DFT results

Formula; System; Functional; Remark; Ead (negative values indicate attraction to the surface) [eV]
trifluoroacetylacetone (enol) adsorbed on α-cristobalite SiO2(101) with 2.4 OSiMe3 and 2.4 OH per nm²; coverage 0.61 per nm², intact; HSE06-D3//r²SCAN+rVV10; "not checked against measurements; distant slab atoms move, so it may depend on the cell's size; one of several forms of this termination; at best metastable, as a reacted form is lower in r2SCAN+rVV10"; -0.68